Simulation summary

formula  symmetry  case  theory  remark  result
IrO2  P42/mnm  +3% uniaxial strain along [001], other dimensions held  DFT (r2SCAN)  -  density of states within about 0.2 eV of the Fermi level 0.494 states/eV per atom; Drude plasma energy (mean over directions) 3.796 eV; Drude plasma energy (in the basal plane) 4.070 eV; Drude plasma energy (along c) 3.178 eV; resistivity times mean free path, ρλ (mean over directions) 12.20 10⁻¹⁶ Ω m²; resistivity times mean free path, ρλ (in the basal plane) 11.04 10⁻¹⁶ Ω m²
Ga$_{3}$AlN$_{2}$Sb$_{2}$  Cmm2  on the lattice of Ga3AlN2As2  DFT-PBEsol  -  density of states within about 0.2 eV of the Fermi level 0.335 states/eV per atom
V$_{3}$W$_{5}$  Im-3m  +1.5% biaxial strain in the (110) plane  N12  -  density of states within about 0.2 eV of the Fermi level 0.582 states/eV per atom; energy relative to the unstrained cell 6.702 meV/atom; mean in-plane stress, positive in tension 4.937 GPa
K$_{2}$NbF$_{4}$  I4/mmm  -  hybrid DFT (HSE06)  doubtful: it relaxed to a cell whose proportions differ from the given one's by over 8%  density of states within about 0.2 eV of the Fermi level 0.660 states/eV per atom
Nb$_{2}$Mn$_{3}$Si  R-3m  -  hybrid DFT (HSE06)  doubtful: the cells may be in different spin or electronic states, so their differences needn't come from the stated change  density of states within about 0.2 eV of the Fermi level 0.429 states/eV per atom; spin polarisation near the Fermi level 12.54 %; largest spin moment on one atom 3.753 μB
NbNiCu$_{2}$  P4mm  -  DFT-PBEsol  -  density of states within about 0.2 eV of the Fermi level 0.547 states/eV per atom; mean Fermi velocity 4.499 10⁵ m/s; shear modulus (Hill average) 55.63 GPa; Young's modulus (Hill average) 151.8 GPa; elastic constant C11 224.6 GPa; elastic constant C12 162.3 GPa
Mo$_{2}$Ru$_{3}$Ag$_{2}$Rh  Amm2  on the lattice of Mo2Ru3Ir2Rh  hybrid DFT (HSE06)  -  density of states within about 0.2 eV of the Fermi level 0.481 states/eV per atom
RuPt  P4/nmm  -  LDA+SOC  -  density of states within about 0.2 eV of the Fermi level 0.880 states/eV per atom
In$_{2}$Au$_{4}$SbBi  Fmmm  -  WC  doubtful  density of states within about 0.2 eV of the Fermi level 0.453 states/eV per atom
WMoSn  I4/mmm  -1% biaxial strain in the (001) plane  DFT-PBEsol  -  density of states within about 0.2 eV of the Fermi level 0.333 states/eV per atom; energy relative to the unstrained cell 3.791 meV/atom; mean in-plane stress, positive in tension -3.393 GPa
MoPt2-type VPt$_{2}$  Immm  -0.75% biaxial strain in the (010) plane  DFT (r2SCAN)  -  density of states within about 0.2 eV of the Fermi level 0.636 states/eV per atom; mean Fermi velocity 5.053 10⁵ m/s; energy relative to the unstrained cell 1.760 meV/atom; mean in-plane stress, positive in tension -2.551 GPa
MgSn2  P-62m  on the lattice of MgIn2  rev-vdW-DF2  doubtful  density of states within about 0.2 eV of the Fermi level 0.435 states/eV per atom
BaSrIn  F-43m  -  HISS  -  density of states within about 0.2 eV of the Fermi level 1.419 states/eV per atom; mean Fermi velocity 1.876 10⁵ m/s; shear modulus (Hill average) 6.65 GPa; Young's modulus (Hill average) 17.73 GPa; elastic constant C11 31.97 GPa; elastic constant C12 10.55 GPa
AlWCN  P3m1  -  DFT (LDA)  -  density of states within about 0.2 eV of the Fermi level 0.247 states/eV per atom; mean Fermi velocity 3.885 10⁵ m/s
HfPtSe$_{2}$Te$_{2}$  Pm  -  r2SCAN+D3(BJ)  -  density of states within about 0.2 eV of the Fermi level 0.119 states/eV per atom
CaYCu$_{2}$Ga$_{4}$  Amm2  -  hybrid DFT (HSE06)  -  density of states within about 0.2 eV of the Fermi level 0.235 states/eV per atom
TaWB  Cmcm  -  WC  -  density of states within about 0.2 eV of the Fermi level 0.307 states/eV per atom
1T-NbTe$_{2}$  -  +2.25% uniaxial strain along [11-20]  r2SCAN+rVV10  -  density of states within about 0.2 eV of the Fermi level 0.648 states/eV per atom; mean Fermi velocity 4.400 10⁵ m/s; energy relative to the unstrained cell 4.050 meV/atom; uniaxial stress, positive in tension 2.088 GPa
Mg$_{2}$HfZn$_{6}$  P6/mmm  -  BEEF-vdW  -  density of states within about 0.2 eV of the Fermi level 0.451 states/eV per atom
PtLiZn  I4mm  on the lattice of PtAuZn  DFT (r2SCAN)  -  density of states within about 0.2 eV of the Fermi level 0.252 states/eV per atom; mean Fermi velocity 8.915 10⁵ m/s; Drude plasma energy (mean over directions) 6.066 eV; Drude plasma energy (in the basal plane) 6.423 eV; Drude plasma energy (along c) 5.279 eV; resistivity times mean free path, ρλ (mean over directions) 12.66 10⁻¹⁶ Ω m²
NbCoRuSi$_{2}$  I-4m2  -  DFT (LDA)  -  density of states within about 0.2 eV of the Fermi level 0.622 states/eV per atom
TaCrC  P3m1  -  WC  -  density of states within about 0.2 eV of the Fermi level 0.445 states/eV per atom; mean Fermi velocity 3.861 10⁵ m/s
CoSi  Pnma  -  optB88-vdW  -  density of states within about 0.2 eV of the Fermi level 0.631 states/eV per atom
Nb$_{4}$B$_{2}$SnSe  P-6m2  -  DFT-PBEsol  -  density of states within about 0.2 eV of the Fermi level 0.399 states/eV per atom; shear modulus (Hill average) 98.55 GPa; Young's modulus (Hill average) 248.2 GPa; elastic constant C11 271.1 GPa; elastic constant C12 87.36 GPa; elastic constant C13 141.1 GPa